Simulation summary

According to HSE06, Ba$_4$ClF$_7$ (space group Pm, #6) has a calculated E$_g$ of 7.48 eV. According to HISS, Cd$_3$MoN$_4$ (space group Pmn2$_1$, #31) has an atomic volume of 14.9 Å³ per atom. According to HSE06+BSE, BaPbTi$_2$O$_6$ (space group Pmm2, #25) has an E$_b$ (lowest direct exciton) of 0.388 eV and an index of refraction at 589 nm (excitons included) of 2.467. According to HSE06, Ca3AuN (space group Pm-3m) (+1.2% uniaxial strain along [001]) has a lowest zone-centre optic mode frequency (negative when imaginary) of 68.08 cm^-1. At the PET-OMat-S (machine-learned potential) level, In5P4Sb (space group R3m) shows a Voigt–Reuss–Hill shear modulus of 26.07 GPa, a Young's modulus (Voigt–Reuss–Hill average) of 66.81 GPa, a c$_{11}$ of 88.97 GPa, a c$_{12}$ of 32.70 GPa, a c$_{13}$ of 28.56 GPa and a c$_{33}$ of 101.0 GPa. At the HISS+SOC level, Mg4RhPd2Au (space group R-3m) (+2% uniaxial strain along [0001], other dimensions held) shows a calculated E$_g$ of 0.00 eV. According to MACE-MPA-0 (machine-learned potential), In$_3$BN$_3$P (space group P3m1, #156) (+1% biaxial strain in the (11-20) plane) has an atomic volume of 15.6 Å³ per atom. According to HSE06, WRu$_2$Ge (space group P4/mmm, #123) has an incompressibility of 302 GPa. According to PBEsol, Ba$_2$HfS$_4$ (space group I4/mmm, #139) has an atomic volume of 26.7 Å³ per atom. At the PBEsol level, ZnY$_3$N (space group Pm-3m, #221) shows a density of 5.486 g/cm3, an average nearest-neighbor distance of 2.552 Å, a lattice parameter a of 4.714 Å and a mean Zn-site bond distance (CN = 12) of 3.333 Å. According to r2SCAN+D3(BJ), Ga$_3$Al$_3$TeSe$_2$S$_3$ (space group P31m, #157) (-2% biaxial strain in the (0001) plane) has a lattice parameter a of 6.320 Å, a lattice constant c of 8.195 Å, a density of 3.936 g/cm3, an average nearest-neighbor distance of 2.385 Å, a shortest Al–neighbor distance in the first coordination shell of 2.325 Å and a maximum first-shell Al–neighbour separation r$_{max}$ of 2.472 Å. According to r2SCAN, K2CuBr (space group Cmcm) has a lowest zone-centre optic mode frequency (negative when imaginary) of 23.50 cm^-1.